Computed values

We ran r2SCAN ΔSCF on r2SCAN+rVV10 geometries on an N atom (in C5H16NSi, which has no bond to the surface; bonded to H, 2 C and Si; donating an H bond to O) of reacted SiMe3(NMe2) (turned into C5H16NSi (with H from the slab, with no bond to the surface)) on α-quartz SiO2(10-10) with 7.6 vicinal silanols per nm² (coverage 0.76 per nm²) (remark: its lab check passed, but had no case like this; other products may be lower) and found that its BE(N 1s) relative to E_vac of the surface prior to adsorption (single-line experimental calibration) is 406.28 eV.
We ran r2SCAN ΔSCF on r2SCAN+rVV10 geometries on an N atom (in C11H22HfN3; bonded to 2 C and Hf) of reacted HfCp(NMe2)3 (split into C11H22HfN3 (on N and Si) and H (on N)) on clean β-Si3N4(0001) surface (coverage 0.67 per nm²) (remark: its lab check passed, but had no case like this; the surface is metastable, as it has a lower form; other products may be lower) and found that its BE(N 1s) relative to E_vac of the surface prior to adsorption (single-line experimental calibration) is 403.92 eV, its XPS chemical shift of N 1s from the substrate component is 1.28 eV, its N 1s XPS shift due to initial-state effects, measured from the substrate's own peak is 1.18 eV and its relaxation contribution to the N 1s chemical shift with respect to the substrate peak is 0.10 eV.
We ran PBEsol ΔSCF on r2SCAN+rVV10 geometries on an N atom (bonded to 3 H, and to Hf of the surface; donating an H bond to O) of intact adsorbed NH3 on monoclinic HfO2(001) after fluorination, with 7.6 F atoms/nm² in bridge sites (coverage 0.95 per nm²) (remark: its lab check passed, but had no case like this; one of several forms of this termination; the surface is metastable, as it has a lower form) and found that its BE(N 1s) relative to E_vac of the surface prior to adsorption (single-line experimental calibration) is 406.18 eV.